{"formula": "FrAg₂CuSe₂", "sg": "C2/m, monoclinic", "case": "neutral Fr vacancy defect, 24-atom cell, chemical potentials of the pure elements", "xc": "DFT-HSE06", "remark": "doubtful: it includes the strain energy of another functional's geometry", "formation energy E_f [eV]": 3.8}
{"formula": "CdCl2", "sg": "R-3m", "xc": "PBEsol+D3(BJ)", "remark": "doubtful", "hole effective mass (harmonic mean over directions) [m_e]": 1.293}
{"formula": "V₂NAs (11-20)", "sg": "P6₃/mmc, hexagonal", "case": "6.1 Å thick", "xc": "DFT-r2SCAN", "electron work function [eV]": 4.5}
{"formula": "SbAsS₃", "sg": "Pnma, orthorhombic", "case": "Bi at the Sb position, sublattice concentration 1/8", "xc": "r2SCAN+D3(BJ)", "avg. dopant–NN distance (3 neighbors) [Å]": 2.654}